Simulation summary

Within DD-r2SCAN, a Zr vacancy in monoclinic HfZrO4 [Pc, no. 7] (net spin moment: 0 μB for charge 0, 1 μB for charge -1) (remark: the same atoms are lower as another defect; a lower electronic state was found; one vibration describes it poorly; the carrier changes its orbital on the way; from an extrapolated curve; such barriers missed their lab check, and real ones can be far lower) is found to have an electron capture barrier Eb (classical, CCD, initial charge state q = 0) of 0.00 eV.
Vanadium (V, which isn't a vacancy) on In's site in bixbyite In2O3 [Ia-3] (on the In site with 6 O neighbours at a mean 2.19 Å, net spin 0 μB at charge +2 and 1 μB at charge +1) was studied in DD-r2SCAN (remark: such barriers missed their lab check, and real ones can be far lower), where its electron capture barrier Eb (classical, CCD, initial charge state q = +2) equals 0.04 eV and its Marcus barrier for electron capture in charge state +2 equals 0.07 eV.
An Os atom occupying a Si lattice site in 4H-SiC (quasi-cubic Si site, spin moment 2 μB in charge state +2 and 1 μB in charge state +1) was studied in r2SCAN (remark: such barriers missed their lab check, and real ones can be far lower), where its ΔEb for hole capture, q = +1 (classical, from potential energy curves along the configuration coordinate) equals 0.01 eV and its Marcus hole-capture barrier, q = +1 equals 0.01 eV.
Within DD-r2SCAN, interstitial Fe in β-Si3N4 [P63/m] (net spin 2 μB at charge -2 and 1 μB at charge -3) (remark: the same atoms are lower as another defect; may be a broken-symmetry spin state; the carrier changes its orbital on the way; from an extrapolated curve; such barriers missed their lab check, and real ones can be far lower) is found to have an electron capture barrier Eb (classical, CCD, initial charge state q = -2) of 0.04 eV.